First-principles data

With r²SCAN+rVV10, we obtain for the (111) surface of CaHo2Te2Se2 in P2/m (remark: 4f levels left out) an E$_{vac}$ − E$_{VBM}$ of 5.32 eV. Calculations on CaMg2Sc2O6 in Cmcm with DFT (r2SCAN) yield a ρ$_{calc}$ of 3.77 g/cm^3, an energy relative to the most stable decomposition products of 24 meV per atom and a cohesive energy of 6.19 eV/atom. With hybrid DFT (HSE06), we obtain for Ga$_{2}$ZnSiP$_{4}$ in #121 a theoretical minimum direct band gap of 2.14 eV and a theoretical band-gap energy (incl. SOC) of 2.12 eV. With DFT (r2SCAN), we obtain for Nb$_{2}$SrBa$_{3}$O$_{9}$ in #164 an E$_{form}$ of -3.18 eV/atom. Calculations on Cs$_{3}$GeSe$_{3}$ (010) in #15 with r²SCAN+rVV10 yield a surface energy per unit area of 0.31 J m-2. With DFT (r2SCAN), we obtain for CdHg$_{2}$Te$_{2}$Se in #156 a total magnetic moment per atom of 0.00 μB/atom. With r²SCAN+U, we obtain for V$_{2}$TiO$_{4}$ in #12 a largest atomic magnetic moment of 1.87 μ_B, a saturation magnetization of 0.00 T, a spin polarization ratio at the Fermi energy (absolute value) of 0.00 % and an energetic preference for ferromagnetism over the lowest-lying alternative ordering of -122 meV per magnetic atom. With r²SCAN+rVV10, we obtain for InGeSe (11-20) in #166 (against: water) a semilocal ionisation potential IP = E$_{vac}$ − E$_{V}$ of 4.87 eV and an EA (semi-local DFT) of 4.47 eV. With the study of adsorption in HSE06+D4 (starting from r²SCAN's structures), we obtain for the (010) surface of Ag2CdSiSeS3 in Pmn21 (slab: large) an energy of adsorption of hydrogen from D4-corrected HSE06 of 1.55 eV. With RPBE, we obtain for Cu$_{2}$CeSi (131) in #63 an energy of hydrogen adsorption with the revised Perdew–Burke–Ernzerhof (RPBE) functional of -0.55 eV. With DFT (r2SCAN), we obtain for Ni4ZnGa3 in R3 a total magnetic moment per atom of 0.00 μB/atom. Calculations on Cr$_{4}$Al$_{3}$Mg$_{4}$LuS$_{16}$ (101) in #10 with DFT (r2SCAN) yield a surface energy per unit area of 1.06 J m-2. With r²SCAN+rVV10, we obtain for orthorhombic BiF$_{3}$ a shear modulus μ of 41 GPa and a modulus of elasticity in tension of 109 GPa. Calculations on YGe2 in Cmmm with DFT (r2SCAN) yield a ρ$_{calc}$ of 6.07 g/cm^3, an energy relative to the most stable decomposition products of 75 meV per atom, a cohesive energy of 4.57 eV/atom and a density of states at the Fermi level of 0.28 per eV per atom. With DFT (r2SCAN), we obtain for BiY$_{3}$Se$_{2}$ in #164 a V/N of 26.3 Å^3/atom. Calculations on Mo$_{5}$Ta$_{7}$ in #65 with DFT (r2SCAN) yield a total magnetic moment per atom of 0.00 μB/atom.